First-principles data

r²SCAN gives O_i at the asymmetric 64° GB (8 -9 1 12)/(3 2 -5 -18), hcp Ru (site ranked 12 of 159 from the most stable by a learned potential, 0.8 solute atoms per nm²) (remark: not checked against measurements; the solute changed the boundary's structure) a segregation energy from its most stable site in bulk Ru (negative if bound) of -2.04 eV.